| formula | space group | system | functional | lowest optical phonon at the zone centre (negative if imaginary) [cm⁻¹] |
|---|---|---|---|---|
| Mo3Au2 | I4/mmm | - | PET-OMAD-S (machine-learned potential) | 114.5 |
| Al₂Cu₃Mo | P4/mmm, tetragonal | - | DFT (PBEsol) | 112.2 |
| PbBaI | R-3m, rhombohedral | - | rev-vdW-DF2 | 35.30 |
| Sc₂GeSb₂Te₇ | P-3m1, trigonal | -1% biaxial strain in the (0001) plane | rVV10 | 14.55 |